Simulation summary

* monoclinic Bi<sub>2</sub>BaF<sub>8</sub>(001) surface (C2/m), F termination above 2 F, from the bulk band edges: r2SCAN meta-GGA valence band maximum below the vacuum level 7.19 eV